Computed values

We ran PBEsol on HSE06 geometries on Ca on Al's site next to a vacancy of N in wurtzite AlN in P63mc (charge +1, spin 1/2, about Cs symmetry, nucleus: Al with 3 N at 1.82 to 1.85 Å, with the most spin, mean of 2 alike) and found that its quadrupole coupling eQVzz/h of ²⁷Al is 20.7 MHz and its net spin on the atom (in its Voronoi cell) is 0.232 electrons.